Rh(C2H4)2(acac) adsorbed on Rh(211) precovered with 5.6 CH3 per nm², 1.78 nm² cell, acac: acetylacetonate
functional: rev-vdW-DF2
nearest-neighbour distance from adsorbate Rh to surface Rh: 3.03 Å
minimum adsorbate–surface O–Rh distance: 2.15 Å
minimum adsorbate–surface C–Rh distance: 2.21 Å
longest Rh-C bond length in the adsorbate: 2.15 Å
longest C-C bond length in the adsorbate: 1.51 Å
longest Rh-O bond length in the adsorbate: 2.15 Å